formula  space group  case  theory  result
trigonal BaO6SbTa  P312  -  LDA  formation energy -2.74 eV per atom
(101)-oriented tetragonal AuGaSe2 surface  P42/m  film thickness 13.2 Å  HSE06  electron affinity 3.51 eV